Ta12SnGeSi2 (Fm-3) | LAK (remark: doubtful: it includes the strain energy of another functional's geometry) | energy of mixing from Ta6GeSi and Ta6SnSi in the Pm-3 structure -7.395 meV/atom